Relaxed structures from a DFT study of the N vacancy at the perfect screw dislocation in BN (F-43m)

They can include metastable forms and reference structures, such as a clean host or a free molecule. Learned potentials proposed many of the starting structures, and made any amorphous part.

The defect in the dipole's cell (B288N287, charge +1), relaxed in r2SCAN:
575
Lattice="13.5706 -12.5353 1.2763 13.1723 12.5353 -1.2763 0 0 10.2107" pbc="T T T"
B 9.372 6.497 -0.497
N 9.371 8.048 -0.487
N 10.879 3.885 -0.355
B 18.253 6.565 -0.395
B 10.851 8.568 -0.378
B 12.351 4.419 -0.308
B 16.779 4.474 -0.286
N 12.343 5.983 -0.342
N 16.778 6.032 -0.33
B 13.815 6.521 -0.311
N 13.81 8.084 -0.299
B 15.28 8.622 -0.285
N 10.849 10.125 -0.317
N 18.304 1.878 -0.159
B 15.332 2.366 -0.157
N 15.317 3.931 -0.246
N 15.265 10.188 -0.219
B 12.312 10.669 -0.223
N 13.881 1.821 -0.135
N 12.481 -0.294 0.043
B 9.51 0.192 0.016
B 2.75 0.282 -0.007
B 13.921 0.252 0.001
B 18.311 0.318 0.003
N 16.884 -0.237 0.059
N 2.716 1.849 0.137
B 16.93 -1.812 0.209
B 7.052 0.387 0.235
B 4.165 2.396 0.23
N 11.051 -2.404 0.259
N 8.156 -0.386 0.254
N 4.162 3.951 0.325
B 5.639 4.473 0.446
N 9.573 -4.488 0.466
B 19.946 -3.908 0.5
N 19.946 -2.337 0.452
B 8.085 -1.858 0.491
N 7.133 1.864 0.493
B 22.201 2.266 0.63
N 22.049 3.858 0.597
B 7.129 6.53 0.591
B 21.456 -1.881 0.729
B 6.57 -3.892 0.787
N 6.569 -2.332 0.824
B 8.651 2.331 0.786
N 8.641 3.892 0.756
N 10.119 5.971 0.83
N 19.004 6.035 0.842
N 5.081 -4.413 0.884
N 21.552 -0.39 0.922
N 20.592 1.855 0.94
B 10.128 4.41 0.858
B 18.997 4.487 0.889
B 11.597 6.499 0.906
N 11.593 8.059 0.92
N 13.102 3.905 1.007
N 17.53 3.954 0.987
B 14.567 4.445 1.01
N 14.561 6.009 0.973
B 16.031 6.548 0.958
N 16.027 8.11 0.968
B 13.064 8.596 0.979
N 13.053 10.16 1.043
B 3.553 -1.807 1.07
B 22.937 0.048 1.054
B 20.458 0.375 1.116
N 11.665 1.795 1.087
N 16.089 1.849 1.149
B 13.121 2.337 1.093
B 17.537 2.397 1.089
B 14.512 10.702 1.09
N 25.861 -0.298 1.171
N 3.502 -0.236 1.231
B 0.562 0.248 1.24
N 14.68 -0.265 1.319
B 11.722 0.222 1.275
B 4.927 0.322 1.315
B 16.121 0.28 1.285
N 11.881 -10.745 1.385
B 13.344 -10.199 1.416
B 14.714 -1.834 1.443
N 10.295 -0.323 1.351
N 19.1 -0.212 1.355
N 13.306 -8.634 1.529
B 14.777 -8.092 1.541
N 13.257 -2.377 1.476
B 10.302 -1.881 1.533
N 4.911 1.877 1.506
N 14.766 -6.53 1.577
B 11.804 -6.035 1.632
B 16.24 -5.993 1.604
N 11.798 -4.479 1.607
N 16.234 -4.43 1.586
B 13.269 -3.939 1.552
B 17.71 -3.901 1.628
N 17.697 -2.329 1.557
B 19.171 -1.806 1.598
B 10.335 -8.116 1.698
N 10.322 -6.565 1.717
N 19.212 -6.511 1.747
N 8.837 -2.421 1.712
B 6.369 2.409 1.694
B 8.827 -3.949 1.788
N 6.389 3.944 1.771
N 20.699 -4.447 1.856
B 7.884 4.438 1.942
N 7.882 5.994 1.935
B 7.32 -5.99 1.995
N 7.325 -4.44 1.983
B 22.195 -3.958 2.021
B 21.24 4.441 1.961
N 22.202 -2.421 2.067
N 19.754 3.949 2.126
B 9.372 6.5 2.057
N 9.37 8.053 2.067
B 4.331 -3.892 2.209
B 23.669 -1.897 2.217
B 5.788 -1.792 2.248
N 9.432 1.776 2.228
B 19.753 2.42 2.237
N 10.878 3.886 2.198
B 12.351 4.42 2.244
N 12.343 5.984 2.211
N 16.778 6.032 2.22
B 13.815 6.522 2.241
B 18.253 6.564 2.153
B 10.846 8.58 2.174
N 10.84 10.144 2.233
N 4.316 -2.324 2.277
N 23.668 -0.3 2.332
B 10.897 2.315 2.283
N 15.316 3.931 2.304
B 16.778 4.473 2.261
N 13.809 8.085 2.254
B 15.279 8.623 2.268
N 15.263 10.189 2.334
B 12.303 10.679 2.328
N 13.88 1.821 2.416
N 18.298 1.875 2.374
B 15.331 2.366 2.391
N 1.306 -0.265 2.488
N 5.7 -0.206 2.52
B 25.11 0.22 2.462
B 2.748 0.282 2.547
N 12.481 -0.294 2.595
N 16.882 -0.238 2.608
B 9.51 0.192 2.569
B 13.921 0.251 2.553
B 18.31 0.316 2.55
N 14.093 -10.716 2.653
B 11.141 -10.217 2.679
B 15.543 -10.171 2.708
B 12.506 -1.86 2.73
N 2.715 1.849 2.691
N 15.521 -8.607 2.805
B 12.562 -8.119 2.846
N 14.014 -4.455 2.837
B 15.485 -3.917 2.832
N 11.05 -2.405 2.812
N 15.469 -2.35 2.76
B 16.93 -1.813 2.76
N 8.155 -0.387 2.807
B 7.052 0.387 2.788
B 4.164 2.396 2.783
N 11.073 -8.666 2.886
B 16.989 -8.067 2.866
N 12.544 -6.558 2.881
N 16.984 -6.509 2.901
B 14.022 -6.017 2.857
B 11.053 -3.959 2.898
N 4.162 3.951 2.878
B 9.571 -6.034 3.048
B 18.464 -5.984 2.977
N 9.573 -4.489 3.019
N 18.46 -4.422 2.96
N 19.941 -2.335 3.004
B 8.085 -1.858 3.043
N 7.133 1.864 3.047
B 5.639 4.474 2.998
B 19.945 -3.906 3.054
B 7.129 6.533 3.143
N 8.077 -6.544 3.2
N 21.972 3.931 3.188
B 6.57 -3.893 3.336
B 21.448 -1.857 3.284
B 8.651 2.331 3.339
N 8.641 3.893 3.309
N 5.081 -4.414 3.434
N 6.57 -2.333 3.375
B 21.86 2.467 3.424
B 10.128 4.411 3.411
B 18.989 4.49 3.436
N 10.118 5.973 3.383
N 19.001 6.036 3.39
N 21.518 -0.371 3.463
N 20.464 1.901 3.529
N 17.525 3.954 3.535
N 14.561 6.009 3.525
B 11.596 6.502 3.458
B 16.031 6.548 3.509
N 11.591 8.065 3.471
N 16.027 8.11 3.519
B 13.062 8.6 3.531
B 3.552 -1.807 3.623
B 22.893 0.201 3.628
N 11.665 1.795 3.639
B 13.12 2.337 3.644
B 17.529 2.398 3.634
N 13.102 3.905 3.559
B 14.566 4.445 3.561
N 13.048 10.164 3.595
B 14.508 10.704 3.643
N 25.849 -0.291 3.72
B 20.426 0.386 3.673
N 22.926 1.706 3.75
N 16.085 1.849 3.697
N 3.5 -0.236 3.784
B 11.721 0.221 3.827
B 0.551 0.251 3.793
B 16.118 0.28 3.835
N 11.879 -10.747 3.892
N 10.295 -0.323 3.903
N 14.678 -0.266 3.871
N 19.078 -0.209 3.91
B 4.926 0.322 3.868
B 13.341 -10.2 3.953
N 13.256 -2.378 4.028
B 14.712 -1.835 3.995
N 13.304 -8.636 4.08
B 14.775 -8.093 4.094
N 14.765 -6.531 4.13
N 16.233 -4.431 4.139
B 13.268 -3.941 4.104
N 17.693 -2.33 4.11
B 10.301 -1.881 4.085
B 19.164 -1.803 4.149
N 4.909 1.877 4.06
B 11.8 -6.038 4.185
B 16.24 -5.994 4.156
N 11.796 -4.481 4.16
B 17.708 -3.902 4.181
B 6.369 2.409 4.247
B 10.318 -8.125 4.263
N 10.314 -6.571 4.269
N 19.212 -6.51 4.3
B 8.827 -3.949 4.339
N 8.837 -2.421 4.264
N 6.389 3.944 4.323
N 20.698 -4.443 4.408
B 7.315 -5.988 4.543
N 7.324 -4.44 4.532
B 7.884 4.438 4.494
B 21.203 4.492 4.534
N 7.882 5.995 4.488
B 22.193 -3.947 4.572
N 22.197 -2.408 4.62
B 9.371 6.502 4.608
N 9.369 8.056 4.618
N 19.728 3.972 4.692
B 18.251 6.566 4.706
B 10.845 8.583 4.727
B 4.331 -3.892 4.761
N 4.315 -2.324 4.829
B 23.663 -1.87 4.779
B 5.788 -1.792 4.8
N 9.432 1.776 4.781
B 10.898 2.315 4.835
B 19.693 2.438 4.804
N 10.879 3.886 4.75
B 12.351 4.42 4.796
B 16.775 4.474 4.814
N 12.343 5.985 4.762
N 16.777 6.032 4.772
B 13.815 6.522 4.793
N 13.809 8.086 4.805
B 15.279 8.623 4.82
N 10.84 10.142 4.792
N 23.66 -0.319 4.909
N 18.268 1.882 4.935
B 15.328 2.366 4.943
N 15.315 3.93 4.856
N 15.263 10.189 4.886
B 12.3 10.679 4.884
N 1.3 -0.263 5.041
B 25.093 0.221 5.025
N 13.879 1.82 4.968
N 12.48 -0.294 5.147
N 5.7 -0.206 5.072
B 9.51 0.192 5.121
B 2.744 0.282 5.1
B 13.92 0.251 5.105
B 18.294 0.317 5.104
N 14.081 -10.716 5.203
B 11.122 -10.238 5.228
N 16.873 -0.239 5.162
N 2.709 1.849 5.244
B 15.535 -10.171 5.261
N 15.467 -2.351 5.313
B 12.506 -1.86 5.282
B 16.925 -1.814 5.313
B 7.052 0.387 5.34
B 4.161 2.396 5.336
N 11.069 -8.663 5.44
N 15.518 -8.607 5.358
B 12.552 -8.121 5.399
B 16.987 -8.068 5.418
N 12.543 -6.558 5.433
B 14.02 -6.018 5.409
N 14.013 -4.456 5.389
B 11.053 -3.958 5.45
B 15.483 -3.918 5.384
N 11.05 -2.404 5.364
N 8.155 -0.386 5.359
N 4.16 3.95 5.43
N 16.984 -6.509 5.453
B 18.463 -5.984 5.53
N 18.459 -4.422 5.513
B 9.568 -6.028 5.603
N 9.572 -4.487 5.572
B 19.944 -3.904 5.606
N 19.938 -2.333 5.557
B 8.085 -1.858 5.595
N 7.133 1.864 5.599
B 5.639 4.473 5.551
N 21.965 3.934 5.731
B 7.129 6.532 5.696
N 8.062 -6.517 5.767
B 21.445 -1.852 5.838
B 6.568 -3.891 5.889
N 6.569 -2.332 5.927
B 8.651 2.331 5.891
N 8.641 3.893 5.861
N 10.119 5.972 5.934
N 18.996 6.044 5.949
N 5.081 -4.413 5.986
N 21.513 -0.366 6.034
B 21.846 2.473 5.986
B 10.128 4.411 5.963
B 18.978 4.501 5.995
B 11.597 6.5 6.009
N 11.593 8.06 6.022
N 20.45 1.906 6.068
N 13.103 3.904 6.112
N 17.519 3.959 6.093
B 14.567 4.445 6.115
N 14.561 6.008 6.078
B 16.031 6.548 6.063
N 16.028 8.11 6.072
B 13.064 8.597 6.083
N 13.052 10.162 6.148
B 3.552 -1.807 6.175
B 22.889 0.2 6.211
B 20.416 0.39 6.216
N 11.666 1.795 6.192
B 13.121 2.337 6.198
B 17.514 2.401 6.191
B 14.511 10.703 6.195
N 25.845 -0.291 6.282
N 3.499 -0.236 6.336
B 0.547 0.252 6.348
N 16.078 1.849 6.253
N 14.675 -0.266 6.425
B 11.722 0.222 6.38
B 4.926 0.322 6.42
B 16.113 0.279 6.389
N 22.893 1.723 6.445
N 11.879 -10.747 6.467
B 13.327 -10.203 6.514
B 14.711 -1.835 6.548
N 10.295 -0.323 6.456
N 19.071 -0.206 6.458
N 13.3 -8.635 6.633
B 14.771 -8.094 6.646
N 13.255 -2.378 6.581
B 10.302 -1.881 6.638
N 4.909 1.877 6.612
N 14.764 -6.531 6.682
B 11.8 -6.037 6.737
B 16.239 -5.994 6.709
N 11.796 -4.48 6.712
N 16.232 -4.431 6.692
B 13.268 -3.941 6.657
B 17.708 -3.902 6.734
N 17.691 -2.33 6.662
B 19.16 -1.802 6.699
B 10.322 -8.125 6.809
N 10.312 -6.569 6.822
N 8.838 -2.42 6.817
B 6.368 2.409 6.799
N 19.211 -6.51 6.852
B 8.826 -3.946 6.894
N 6.389 3.944 6.876
N 20.698 -4.444 6.96
B 7.884 4.437 7.047
N 7.882 5.993 7.04
B 7.31 -5.974 7.102
N 7.321 -4.432 7.089
B 22.193 -3.949 7.124
B 21.203 4.496 7.086
N 22.198 -2.409 7.175
N 19.728 3.974 7.245
B 9.372 6.499 7.16
N 9.371 8.05 7.169
B 4.331 -3.892 7.314
B 23.664 -1.876 7.336
N 9.433 1.776 7.333
N 10.879 3.885 7.303
B 12.352 4.419 7.349
N 12.344 5.983 7.315
N 16.777 6.033 7.328
B 13.815 6.521 7.346
B 18.252 6.568 7.263
B 10.85 8.572 7.277
N 10.849 10.128 7.341
N 4.316 -2.324 7.382
B 5.788 -1.792 7.353
B 10.898 2.315 7.388
B 19.687 2.439 7.353
N 15.316 3.931 7.412
B 16.776 4.475 7.371
N 13.81 8.084 7.358
B 15.28 8.622 7.373
N 15.264 10.188 7.438
B 12.308 10.672 7.435
N 23.658 -0.315 7.489
N 13.88 1.821 7.524
N 18.266 1.883 7.489
B 15.329 2.366 7.5
N 1.302 -0.264 7.593
N 5.7 -0.206 7.624
B 25.092 0.221 7.587
N 12.481 -0.294 7.701
N 16.873 -0.238 7.715
B 9.511 0.192 7.674
B 2.746 0.282 7.652
B 13.92 0.251 7.659
B 18.292 0.318 7.656
N 14.075 -10.716 7.763
B 11.113 -10.231 7.812
B 15.531 -10.171 7.816
B 12.506 -1.86 7.836
N 2.711 1.849 7.796
N 15.517 -8.607 7.91
B 12.554 -8.119 7.95
N 14.013 -4.455 7.942
B 15.484 -3.917 7.937
N 11.05 -2.404 7.917
N 15.467 -2.351 7.866
B 16.925 -1.813 7.866
N 8.156 -0.386 7.912
B 7.052 0.387 7.892
B 4.163 2.396 7.888
N 11.071 -8.658 7.994
B 16.986 -8.068 7.97
N 12.543 -6.556 7.986
N 16.983 -6.51 8.006
B 14.021 -6.017 7.961
B 11.053 -3.958 8.003
N 4.161 3.95 7.982
B 18.463 -5.985 8.082
N 9.572 -4.486 8.125
N 18.459 -4.422 8.065
N 19.94 -2.334 8.11
B 8.085 -1.857 8.149
B 5.639 4.473 8.103
B 9.569 -6.028 8.156
B 19.944 -3.906 8.158
N 7.133 1.864 8.151
B 7.129 6.53 8.248
N 8.063 -6.516 8.319
N 21.98 3.923 8.259
B 6.569 -3.89 8.445
B 21.447 -1.859 8.391
B 8.651 2.331 8.444
N 8.641 3.892 8.414
N 5.08 -4.412 8.542
N 6.569 -2.331 8.482
B 21.86 2.459 8.464
B 10.128 4.41 8.516
N 10.119 5.97 8.487
N 19.002 6.04 8.506
N 21.519 -0.372 8.601
N 20.466 1.899 8.591
B 18.992 4.494 8.554
N 14.561 6.008 8.631
B 11.598 6.498 8.563
B 16.031 6.548 8.617
N 11.594 8.057 8.576
N 16.028 8.11 8.626
B 13.065 8.594 8.636
B 3.553 -1.807 8.728
N 11.666 1.795 8.746
N 13.102 3.904 8.665
N 17.528 3.957 8.651
B 14.567 4.445 8.669
N 13.055 10.159 8.7
B 14.514 10.701 8.747
N 25.855 -0.294 8.835
B 22.885 0.185 8.792
B 20.418 0.386 8.755
N 16.088 1.85 8.812
B 13.121 2.337 8.752
B 17.531 2.401 8.752
N 3.501 -0.236 8.888
B 11.722 0.222 8.933
B 0.556 0.25 8.899
B 16.119 0.281 8.945
N 11.862 -10.743 9.048
N 10.295 -0.323 9.009
N 14.679 -0.265 8.979
N 19.077 -0.208 9.007
B 4.927 0.322 8.973
B 13.324 -10.2 9.077
N 13.256 -2.377 9.134
B 14.713 -1.834 9.102
N 13.302 -8.633 9.187
B 14.773 -8.093 9.198
N 14.765 -6.53 9.235
N 16.233 -4.43 9.244
B 13.269 -3.94 9.21
N 17.694 -2.33 9.215
B 10.302 -1.881 9.191
N 22.836 1.76 9.204
N 4.911 1.877 9.164
B 11.803 -6.036 9.289
B 16.239 -5.994 9.261
N 11.797 -4.479 9.265
B 17.709 -3.902 9.286
B 19.163 -1.803 9.251
B 10.333 -8.123 9.355
N 10.316 -6.569 9.374
N 19.211 -6.511 9.405
B 8.827 -3.948 9.447
N 8.838 -2.42 9.37
B 6.369 2.409 9.351
N 6.389 3.944 9.428
N 20.699 -4.447 9.513
N 7.323 -4.436 9.644
B 7.884 4.437 9.6
B 21.239 4.456 9.649
N 7.882 5.992 9.593
B 7.316 -5.983 9.659
B 22.195 -3.959 9.675
N 22.206 -2.423 9.724
N 19.758 3.956 9.802
B 4.331 -3.891 9.868
N 4.316 -2.324 9.935
B 23.679 -1.914 9.875
B 5.789 -1.792 9.906
N 9.432 1.776 9.886
B 10.898 2.315 9.941
B 19.753 2.421 9.923
N 23.684 -0.349 10.022
N 1.307 -0.265 10.145
B 25.119 0.21 10.133
N 5.701 -0.206 10.177
N 14.082 -10.715 10.316
B 11.118 -10.219 10.397
B 15.538 -10.171 10.367
N 15.47 -2.349 10.419
B 12.507 -1.86 10.388
N 11.083 -8.652 10.546
N 15.519 -8.607 10.463
B 12.56 -8.115 10.501
B 16.988 -8.068 10.523
N 12.546 -6.554 10.539
B 14.022 -6.016 10.514
N 14.015 -4.454 10.495
B 15.485 -3.916 10.49
N 16.984 -6.509 10.558
B 18.464 -5.985 10.635
N 18.461 -4.422 10.618
B 11.054 -3.958 10.556
B 9.573 -6.031 10.71
N 8.076 -6.536 10.873
